DFT results

Q: What does r2SCAN + spin-orbit coupling give for Pt₂La in P6/mmm, #191?
A: The m_orb(Pt) for M ∥ c is 0.043 μ_B and the Pt orbital magnetic moment (spin quantization axis along a) is 0.018 μ_B.

Q: What does HSE06 + spin-orbit coupling give for BaHfOS2 in P4/mmm?
A: The undoped thermopower at 900 K with ∇T along a is -683 μV/K and the undoped c-axis Seebeck coefficient at 900 K is 186 μV/K.